Calculated properties

Within PBE+D3(BJ), a 2D form of WNbS4 (Cm) (number of layers: 1) is found to have a work function of 5.91 eV.

Within PBEsol, the CoTh2N3 (100) surface (Immm) (film 5.3 angstroms in thickness) is found to have a work function of 3.70 eV.